DFT results

Task: estimate the MS2 result for LiNbS₃ (R3c).
Answer: energy of formation -0.9 eV per atom

Q: What does MACE-MPA-0 (machine-learned potential) give for P₄Pb₄Ru (P1)?
A: The energy of formation is 0.1 eV per atom.

Q: What does mBEEF give for C₆NbTa₂V₃ (P3̄m1) (remark: doubtful: it includes the strain energy of another functional's geometry)?
A: The energy of formation is -0.5 eV per atom.

Q: What does mBEEF give for MoPb2 (I4/mcm)?
A: The energy of formation is 0.3 eV per atom.